anhydrous magnesium perchlorate [P2₁/c] by Boltzmann equation in the hybrid HSE06 → mode-averaged relative phonon linewidth ⟨Γ/ω⟩ (HSE06 + BTE, 300 K) 21.82 %
Ag₂SrGeS₄ [I222], temperature: 300 by Boltzmann equation in the hybrid HSE06 → mode-averaged relative phonon linewidth ⟨Γ/ω⟩ (HSE06 + BTE, 300 K) 14.17 %